Calculated properties

PBE gives Ba3CdFe2O6 [C2/m, monoclinic] a largest spin moment on one atom of 3.045 μB.